First-principles data

Within r²SCAN, Y6Al2ON [Fm-3m] is found to have a number of 4d electrons per yttrium atom in filled states of 2.0, a DOS-weighted average of E − EF over occupied Y 4d states of -2.24 eV, a number of 3p electrons per aluminum atom in filled states of 2.5, a DOS-weighted average of E − EF over occupied Al 3p states of -1.90 eV, a number of 2p electrons per oxygen atom in filled states of 4.9 and a DOS-weighted average of E − EF over occupied O 2p states of -6.51 eV.
Within r²SCAN+rVV10, K2Sc2SnS6 [C2/m] is found to have an electric field gradient Vzz at K of -2.34 ×10²¹ V/m², a K-site field-gradient asymmetry parameter of 0.01, a K quadrupolar coupling magnitude of 3.42 MHz, a highest K NQR frequency of 1.71 MHz, an electric field gradient Vzz at Sc of 0.42 ×10²¹ V/m² and a Sc-site field-gradient asymmetry parameter of 0.08.
Within r²SCAN+rVV10, C9H4MnN2O4 [P21/c] is found to have a number of 3d electrons per manganese atom in filled states of 5.2, an occupied Mn 3d band centre relative to the VBM of -1.96 eV, a number of 2p electrons per carbon atom in filled states of 2.3, an occupied C 2p band centre relative to the VBM of -5.89 eV, a number of 2p electrons per oxygen atom in filled states of 4.7 and an occupied O 2p band centre relative to the VBM of -4.67 eV.
Within r²SCAN with spin–orbit coupling, Ba2BiSbS5 [Cmc21] is found to have a r2SCAN+SOC band gap of 0.00 eV.